First-principles data

TaPd2Se4 in Pmc21 by r2SCAN+rVV10 => formation energy -0.6 eV atom⁻¹
Sc2NbO5 in P21/c by r2SCAN => D_calc 4.67 g/cm³, E_hull (compound itself excluded from the hull) 68 meV per atom, cohesive energy per atom 7.00 eV atom⁻¹
Mg3SbP in R3c by r2SCAN => shear modulus 28 GPa, modulus of elasticity in tension 70 GPa
CrRu3Al2 in P-3m1 by r2SCAN (remark: the magnetic order is undecided) => net magnetic moment μ 0.0 Bohr magnetons per atom